[transition-state theory on RPBE with r2SCAN+rVV10's prefactor] single cobalt adatom at an A-type step, with its square microfacet, on Cu(111) (remark: the same calculation in r2SCAN+rVV10 missed its lab check on barriers; only a scale, as the barrier is under 3 kT): on-terrace surface-diffusion hopping rate per path at 25 °C = 3.1e+11 s⁻¹, on-terrace surface-diffusion hopping rate per path at 100 °C = 4.4e+11 s⁻¹, on-terrace surface-diffusion hopping rate per path at 250 °C = 6.4e+11 s⁻¹, on-terrace surface-diffusion hopping rate per path at 400 °C = 7.8e+11 s⁻¹
[transition-state theory on r2SCAN+rVV10 with PBEsol's prefactor] single Rh adatom at an Zn-substituted B-type step of Rh(111), with every second edge atom replaced by Zn (remark: this method missed its lab check on barriers; the adatom is metastable, as it's lower once it enters or rearranges the surface; the slab's magnetism may be an artefact; the added element's arrangement is assumed): on-terrace surface-diffusion hopping rate per path at 25 °C = 6.7e+08 s⁻¹, on-terrace surface-diffusion hopping rate per path at 100 °C = 3.4e+09 s⁻¹, on-terrace surface-diffusion hopping rate per path at 250 °C = 2.2e+10 s⁻¹, on-terrace surface-diffusion hopping rate per path at 400 °C = 6.1e+10 s⁻¹